DFT results

* Si(OEt)4 adsorbed on bare Rh(111), undissociated, 1.01 molecules/nm²: r²SCAN+rVV10 surface deformation energy 0.06 eV, molecular deformation energy on adsorption 0.27 eV, interaction energy between the deformed adsorbate and the deformed surface -2.17 eV, nonlocal vdW term of the adsorption energy -1.08 eV
* amorphous multicomponent oxide with In, Ga and Zn cations in a mole ratio of 2:1:1, Ga atom (bonded to 4 O; 3.91 Å from the defect) at an O vacancy holding two H (charge +2; as one H on metal and a hydroxyl; the missing O was bonded to 4 In; nearest metals In at 2.0 Å, In at 2.3 Å, In at 2.4 Å, In at 2.7 Å and In at 3.6 Å): HSE06 on r²SCAN geometries (remark: such values missed their lab check; a learned potential made the glass) C_Q (e²qQ/h) of ⁷¹Ga 21.9 MHz
* amorphous multicomponent oxide with In, Ga and Zn cations in a mole ratio of 4:1:1, mean spectrum of 8 random O atoms, pristine, quenched model 4, 1 eV broadening, energies calibrated against the measured ZnO peak: LAK with a full core hole on r²SCAN geometries (remark: such values missed their lab check; a learned potential made the glass) O K-edge absorption threshold (taken at a cross-section of 0.25 Mb) 531.82 eV, O K-edge XAS centroid (528–548 eV) 538.26 eV, photon energy of the 1st of 2 absorption maxima at the oxygen K edge 533.9 eV, position of the 2nd of 2 oxygen K-edge absorption peaks 538.0 eV
* a 5-atom Ir cluster on Co(0001): RPBE (remark: the same calculation in r2SCAN+rVV10 missed its lab check; reactions weren't searched for, so a lower one may exist) energy difference E(surface bonds broken) − E(lowest intact form) -0.37 eV